Within OFR2, rhombohedral LaRu₁₂B₆ (No. 166) is found to have a density of electronic states g(E) within roughly 0.4 eV on either side of the Fermi level of 0.752 states/eV per atom.